DFT results

crystal & space group & system & functional & remark & result \\
\hline
Mn2 N1 P1 Y1 & Cmcm, #63 & (1 0 0) surface plane, 7.1 Å thin film & PBEsol+DMFT & - & max. long-lived d moment (PM state) 3.661 Bohr magnetons; largest instantaneous d-electron local moment 3.805 Bohr magnetons \\
Hf1 Pd1 Zn2 & F$\bar{4}$3m, #216 & - & SevenNet-0 (machine-learned potential) & without LO-TO splitting & ω$_{max}$(Γ) 153 cm^-1 \\